Simulation summary

When a vacancy–Ga defect pair (VN–GaAl) in AlN (aluminum nitride) (defect charge 0, electron spin 1/2, point symmetry ~C1) is calculated with DD-PBE0 on HSE06 geometries, the net spin on all the Al atoms is 0.43 electrons, the net spin on all the Ga atoms is 0.26 electrons and the net spin on all the N atoms is 0.31 electrons.